* Cu-Ru compound Cu7Ru [Fm-3m]: DFT-PBEsol density of states within about 0.4 eV of the Fermi level 0.731 states/eV per atom
* CoNi12Ag3 [P4/mmm]: MS-B86bl density of states within about 0.4 eV of the Fermi level 1.048 states/eV per atom, spin polarisation near the Fermi level -66.86 %, largest spin moment on one atom 2.024 μB
* Sn3Ta2SSe9 [P3m1]: rev-vdW-DF2 density of states within about 0.4 eV of the Fermi level 0.303 states/eV per atom
* WTiO4 [I41md]: MVS (remark: doubtful: the average over energy may be far from the value at the Fermi level itself, and can even change the other way) density of states within about 0.4 eV of the Fermi level 0.522 states/eV per atom
* TaHfZr2C2N2 [C2/m]: DFT-PBEsol density of states within about 0.4 eV of the Fermi level 0.288 states/eV per atom
* Y-Co-Sn compound Y3Co3Sn [Cmcm]: DFT-r2SCAN density of states within about 0.4 eV of the Fermi level 0.855 states/eV per atom, spin polarisation near the Fermi level -33.37 %, largest spin moment on one atom 1.417 μB
* MgLaYAl [P42/mmc]: revTPSS density of states within about 0.4 eV of the Fermi level 0.792 states/eV per atom
* Y8AsP3Sb4 [I4/mmm]: DFT-PBEsol density of states within about 0.4 eV of the Fermi level 0.137 states/eV per atom
* Fe-Co-In compound Fe5Co6In [Immm]: DFT-PBEsol density of states within about 0.4 eV of the Fermi level 0.826 states/eV per atom, spin polarisation near the Fermi level -58.38 %, largest spin moment on one atom 2.803 μB
* Co-Ni-Ir-Al compound Co2NiIr2Al5 [P-1], P-1-ordered: DFT-HSE06 (remark: doubtful: a missing or small moment may come from starting with too little spin, or none) density of states within about 0.4 eV of the Fermi level 0.270 states/eV per atom
* Ti2AgAl3 [P63/mmc]: DFT-PBEsol density of states within about 0.4 eV of the Fermi level 0.821 states/eV per atom, spin polarisation near the Fermi level -8.57 %, largest spin moment on one atom 0.307 μB
* GeSi12C [R3m]: SCAN+rVV10 density of states within about 0.4 eV of the Fermi level 0.041 states/eV per atom